Calculated properties

With hybrid DFT (HSE06), we obtain for NaHS₄ (P1̄) a theoretical electronic band gap of 1.77 eV.
With hybrid DFT (HSE06), we obtain for the lutetium yttrium oxide LuYO₃ (P6₃/mmc) a theoretical electronic band gap of 4.81 eV.
Calculations on ordered Cs₁.₅K₀.₅Te (P4̄m2) with hybrid DFT (HSE06) yield a theoretical electronic band gap of 2.54 eV.
Calculations on the molybdenum phosphide Mo₁₂P₇ (P6̄) with DFT (r2SCAN) yield a theoretical electronic band gap of 0.00 eV.